DFT results

Task: estimate the HSE06 hybrid DFT result for substitutional N at the O site in a-InGaZnO with In:Ga:Zn = 3:1:1 (at an O site originally bonded to In at 2.10 Å, In at 2.18 Å, In at 2.23 Å, In at 2.40 Å) (remark: a learned potential made the glass; not checked against measurements, and a related check on crystals missed; one site in one model).
Answer: E(+/−) - E_VBM 1.19 eV